Computed values

1. magnesium hafnate (MgHfO3) in R-3, #148, (0001) surface, on: anion: DFT (r2SCAN) E_ads(H) on an anion 1.86 eV
2. YNi2As2 in P4/nmm, #129: DFT (r2SCAN) mean atomic volume 15.9 Å^3/atom
3. ScZr15Si16 in Cm, #8: DFT (r2SCAN) net spin moment 0.00 Bohr magnetons per atom
4. Ti8SnSi7 in P-1, #2: DFT (r2SCAN) bulk modulus 145 GPa
5. MgC4N6 in Pnnm, #58: r²SCAN+rVV10 net spin moment 0.00 Bohr magnetons per atom
6. MnInSi in I4/mmm, #139: DFT (r2SCAN) ΔHf -0.06 eV atom⁻¹
7. Sc5Ge2 in C2/c: r²SCAN+rVV10 modulus of rigidity (G) 44 GPa, tensile modulus 111 GPa
8. Bi3SbSe6 in R3m, #160: HSE06+D3 theoretical electronic band gap 0.44 eV
9. corundum-type indium oxide: r²SCAN+rVV10 bulk modulus 181 GPa; vs lab value: bulk modulus = 215.1 GPa (hexagonal)
10. Sr2Sn in Pnma, #62: hybrid DFT (HSE06) theoretical Eg^dir 0.59 eV, theoretical Eg (with SOC) 0.57 eV
11. Nb2B in P-3m1, #164: DFT (r2SCAN) ΔHf -0.35 eV atom⁻¹
12. Bi8Zn16V7SbO48 in P1, #1: DFT (r2SCAN) net spin moment 0.00 Bohr magnetons per atom